[PBE+D3(BJ)] 3C-SiC in F-43m, -1.5% uniaxial strain along [001]: lowest ω_opt(Γ) (< 0 if imaginary) = 798.7 cm⁻¹
[PET-OMat-S (machine-learned potential)] Nb4CrN5 in R-3m, no. 166: lowest ω_opt(Γ) (< 0 if imaginary) = -55.23 cm⁻¹
[DFT (PBEsol)] cubic perovskite barium titanate: lowest ω_opt(Γ) (< 0 if imaginary) = -191.8 cm⁻¹
[GFN1-xTB (tight binding)] willemite-II silicon nitride, [111] axis strained uniaxially by -2%: lowest ω_opt(Γ) (< 0 if imaginary) = 232.2 cm⁻¹
[MACE-MPA-0 (machine-learned potential)] CuIn2GeO6 in P-6m2, no. 187: lowest ω_opt(Γ) (< 0 if imaginary) = 68.79 cm⁻¹
[optB88-vdW] SiGe in P3m1: lowest ω_opt(Γ) (< 0 if imaginary) = 56.05 cm⁻¹
[DFT (PBEsol)] BaCl2 (barium chloride) in Pnma, no. 62, -2.4% (001) biaxial strain: lowest ω_opt(Γ) (< 0 if imaginary) = 39.02 cm⁻¹, one-third of the trace of the high-frequency dielectric tensor = 3.462, directionally averaged long-wavelength refractive index = 1.861; vs experiment: unstrained BaCl2 (α, Pnma): refractive index = 1.736
[PET-OMAD-S+D3(BJ) (machine-learned potential)] BiSbSe2Te in R3m, no. 160, +2.4% biaxial (0001) strain at constant perpendicular cell length: lowest ω_opt(Γ) (< 0 if imaginary) = 48.77 cm⁻¹
[rev-vdW-DF2] Rb2Sr2Cl3I3 in Pmmm: lowest ω_opt(Γ) (< 0 if imaginary) = -42.66 cm⁻¹
[DFT (PBEsol)] KCdSb in P4/nmm, no. 129, +1% (001) biaxial strain: lowest ω_opt(Γ) (< 0 if imaginary) = 38.38 cm⁻¹
[PET-OMat-S (machine-learned potential)] Hg6SeS2Te3 in P31m, no. 157, at the lattice parameters of Cd6SeS2Te3: lowest ω_opt(Γ) (< 0 if imaginary) = 16.02 cm⁻¹
[DFT (PBEsol)] L12 PdCo3: lowest ω_opt(Γ) (< 0 if imaginary) = 103.8 cm⁻¹
[BLYP] SnO2 in P42/nmc: lowest ω_opt(Γ) (< 0 if imaginary) = 97.55 cm⁻¹
[DFT (PBE)] TaMo in Cmmm: lowest ω_opt(Γ) (< 0 if imaginary) = 167.7 cm⁻¹
[MACE-MPA-0 (machine-learned potential)] In3P2Sb in I-4m2, no. 119: lowest ω_opt(Γ) (< 0 if imaginary) = 51.43 cm⁻¹
[SevenNet-0 (machine-learned potential)] Mn6AlGaC2 in P4/mmm, no. 123: lowest ω_opt(Γ) (< 0 if imaginary) = -74.10 cm⁻¹